DFT results

Rh monomer at a step with a close-packed edge row on Rh(100) / transition-state theory on r2SCAN+rVV10 with PBEsol's prefactor (remark: this method missed its lab check on barriers; the program warned about an electronic state; the slab's magnetism may be an artefact) / hop frequency per pathway for crossing the descending step at 25 °C 3.2e-11 s⁻¹ / hop frequency per pathway for crossing the descending step at 100 °C 1.3e-06 s⁻¹ / hop frequency per pathway for crossing the descending step at 250 °C 0.24 s⁻¹ / hop frequency per pathway for crossing the descending step at 400 °C 200 s⁻¹
a single Ir adatom at a B step (with a triangular microfacet), with Sb in every second site of its edge, of Ir(111) / transition-state theory on RPBE with r2SCAN+rVV10's prefactor (remark: the same calculation in r2SCAN+rVV10 missed its lab check on barriers; the adatom is metastable, as it's lower once it enters or rearranges the surface; the added element's arrangement is assumed) / hop frequency per pathway for crossing the descending step at 25 °C 0.00012 s⁻¹ / hop frequency per pathway for crossing the descending step at 100 °C 0.20 s⁻¹ / hop frequency per pathway for crossing the descending step at 250 °C 1000 s⁻¹ / hop frequency per pathway for crossing the descending step at 400 °C 110000 s⁻¹
Ir monomer at a close-packed step on Mo(110) / transition-state theory on PBEsol with r2SCAN+rVV10's prefactor (remark: the same calculation in r2SCAN+rVV10 missed its lab check on barriers) / hop frequency per pathway for crossing the descending step at 25 °C 1.5e-09 s⁻¹ / hop frequency per pathway for crossing the descending step at 100 °C 2.4e-05 s⁻¹ / hop frequency per pathway for crossing the descending step at 250 °C 1.5 s⁻¹ / hop frequency per pathway for crossing the descending step at 400 °C 700 s⁻¹
single Cu adatom at a square-microfacet (A-type) step on the Al(111) surface / transition-state theory on RPBE with r2SCAN+rVV10's prefactor (remark: the same calculation in r2SCAN+rVV10 missed its lab check on barriers) / hop frequency per pathway for crossing the descending step at 25 °C 1.3e+08 s⁻¹ / hop frequency per pathway for crossing the descending step at 100 °C 1e+09 s⁻¹ / hop frequency per pathway for crossing the descending step at 250 °C 1e+10 s⁻¹ / hop frequency per pathway for crossing the descending step at 400 °C 3.6e+10 s⁻¹
single Cu adatom at an W-substituted close-packed step of Cu(100), with every second edge atom replaced by W / transition-state theory on PBEsol (remark: the same calculation in r2SCAN+rVV10 missed its lab check on barriers; the added element's arrangement is assumed) / hop frequency per pathway for crossing the descending step at 25 °C 20 s⁻¹ / hop frequency per pathway for crossing the descending step at 100 °C 3600 s⁻¹ / hop frequency per pathway for crossing the descending step at 250 °C 1.4e+06 s⁻¹ / hop frequency per pathway for crossing the descending step at 400 °C 3.7e+07 s⁻¹
single Ru adatom at an A step (square microfacet) of Ru(0001) whose edge carries Ta in every third site / transition-state theory on r2SCAN+rVV10 with PBEsol's prefactor (remark: this method missed its lab check on barriers; the program warned about an electronic state; the slab's magnetism may be an artefact; the added element's arrangement is assumed) / hop frequency per pathway for crossing the descending step at 25 °C 1.5e-05 s⁻¹ / hop frequency per pathway for crossing the descending step at 100 °C 0.046 s⁻¹ / hop frequency per pathway for crossing the descending step at 250 °C 440 s⁻¹ / hop frequency per pathway for crossing the descending step at 400 °C 71000 s⁻¹
single Ru adatom at a square-microfacet (A-type) step on the Pt(111) surface / transition-state theory on r2SCAN+rVV10 with PBEsol's prefactor (remark: this method missed its lab check on barriers; the adatom is metastable, as it's lower once it enters or rearranges the surface; the slab's magnetism may be an artefact) / hop frequency per pathway for crossing the descending step at 25 °C 1900 s⁻¹ / hop frequency per pathway for crossing the descending step at 100 °C 130000 s⁻¹ / hop frequency per pathway for crossing the descending step at 250 °C 1.7e+07 s⁻¹ / hop frequency per pathway for crossing the descending step at 400 °C 2.4e+08 s⁻¹
single Ir adatom at a close-packed step of fcc Co(100) / transition-state theory on r2SCAN+rVV10 with RPBE's prefactor (remark: this method missed its lab check on barriers; the adatom is metastable, as it's lower once it enters or rearranges the surface) / hop frequency per pathway for crossing the descending step at 25 °C 2.1e-13 s⁻¹ / hop frequency per pathway for crossing the descending step at 100 °C 2.3e-08 s⁻¹ / hop frequency per pathway for crossing the descending step at 250 °C 0.012 s⁻¹ / hop frequency per pathway for crossing the descending step at 400 °C 18 s⁻¹